compound	symmetry	case	functional	D(E) averaged from about 0.4 eV below to about 0.4 eV above EF [states/eV per atom]
tetragonal Au1 Bi2 Y1	P4/mmm, No. 123	neutral antisite Au on the Bi sublattice (Au_Bi), 32-atom supercell	r²SCAN+rVV10	0.422
Sn3Ge2Se10	P-3m1	-	HISS	0.140
monoclinic Ba2 Ca1 O6 Ta1	C2/m, No. 12	K substituting for Ca (K_Ca), 1 in every 4 substituted	r²SCAN+SOC	0.954
SrAuP	P-6m2	-	DFT-r2SCAN	0.163